Crystal, Space group, System, Functional, Remark, Formation energy with Fermi level at valence band top (charge +3) [eV], Formation energy with Fermi level at valence band top (charge +2) [eV], Formation energy with Fermi level at valence band top (charge +1) [eV], Formation energy with Fermi level at valence band top (charge -1) [eV]
CsLiHgS2, Cmme, "Li vacancy, in the growth that favours it most", r2SCAN+rVV10 with HSE06 band edges, further charges may be stable, 0.47, 0.72, 0.56, 2.37